Computed values

We ran r2SCAN meta-GGA on double perovskite Ca2InNbO6 and found that its lattice parameter a is 5.512 Å, its unit-cell parameter b is 5.722 Å, its unit-cell edge length c is 9.659 Å and its ∠(a, c) is 124.95 degrees. We ran BLYP on intermetallic GdRh2 (space group Fd-3m) and found that its cell volume per atom is 19.0 Å3/atom.